At the DD-RSH-CAM level, a bismuth atom occupying a boron lattice site in Al7BN8 (Cm) (chemically ordered alloy) (remark: this charge state isn't settled) shows a shortest Bi–N bond length, q = -2 of 2.29 angstrom, an off-centre displacement of the Bi atom at charge -2 of 0.31 angstrom, a shortest Bi–N bond length, q = -4 of 2.25 angstrom and an off-centre displacement of the Bi atom at charge -4 of 0.07 angstrom.